Calculated properties

monoclinic AlB$_2$GaInN$_5$ (Cm), -0.8% equibiaxial strain in (001)
functional: r²SCAN+D3(BJ)
one-third of the trace of the high-frequency dielectric tensor: 5.476
polarization-averaged long-wavelength refractive index: 2.340

triclinic AgGaGeS$_3$Se (P1)
functional: r²SCAN+D3(BJ)-ATM
remark: doubtful
m$_h$* (harmonic average over directions): 1.723 m₀

ScInN2 (Pmn21)
functional: r2SCAN
remark: doubtful
m$_h$* (harmonic average over directions): 1.085 m₀

Ca2Rh3Ni2B4 (Fmmm)
functional: r²SCAN+rVV10
cell volume per atom: 12.7 Å3/atom